First-principles data

With DFT (LDA), we obtain for Li8Be4Sn3Ge in P-43m, No. 215 an energy of mixing from Li2BeSn and Li2BeGe in the F-43m structure of 6.908 meV/atom.

Calculations on Li4Be2SnGe in P-4m2, No. 115 with DFT-r2SCAN yield an energy of mixing from Li2BeSn and Li2BeGe in the F-43m structure of 12.61 meV/atom.